{"compound": "amorphous InGaZnO4 of low density (5.53 g/cm³)", "system": "H atom (neighbours In at 1.86 Å (which has 4 O), In at 2.34 Å (5 O); nearest O at 2.83 and 2.90 Å) at interstitial H (charge -1; as H on metal; nearest metals In at 1.9 Å, In at 2.3 Å, Ga at 3.2 Å, In at 3.2 Å and In at 3.3 Å)", "method": "r²SCAN", "remark": "such values missed their lab check, which had only other elements; a learned potential made the glass; usually not the lowest form at this charge", "²H NMR quadrupolar coupling parameter C_Q [MHz]": 0.047, "EFG asymmetry parameter η": 0.13}